the reaction Ru(acac)2(CO)2* → Ru(CH3C(O)CHC(CH2)O)(acac)(CO)2* + H* on Ru(10-15) precovered with 5.9 CO per nm², 1.69 nm² cell, acac: acetylacetonate; harmonic transition-state theory on optB88-vdW//rev-vdW-DF2 (remark: the same calculation in rev-vdW-DF2 missed its lab check on clean surfaces' barriers; any barrier to entering the layer is left out; may be too fast, as any rise to the separated fragments isn't counted); log10 of the reaction probability per collision from the gas (300 °C, if the layer doesn't block it) 0.0
elementary step RhH(PF<sub>3</sub>)<sub>4</sub>* → Rh(PF<sub>3</sub>)<sub>4</sub>* + H* on NH-covered Rh(111) with 5.7 preadsorbed NH per nm², surface cell area 1.57 nm²; harmonic transition-state theory on RPBE//rev-vdW-DF2 (remark: any barrier to entering the layer is left out; may be too fast, as any rise to the separated fragments isn't counted); log10 of the reaction probability per collision from the gas (300 °C, if the layer doesn't block it) -26.0
reaction MoHCp(CO)3* → MoH(CO)3* + (Cp)* on Mo(110) precovered with 11.4 O per nm², surface cell area 1.75 nm²; harmonic transition-state theory on RPBE//rev-vdW-DF2 (remark: the layer has a lower arrangement that the search missed; the barrier may be far too high, as the path may not begin at the reactant's lowest pose; the layer rearranges into a higher form than its reference, and a lower one may exist; DFT didn't follow the whole path; may be too fast, as any rise to the separated fragments isn't counted); log10 of the reaction probability per collision from the gas (300 °C, if the layer doesn't block it) -43.7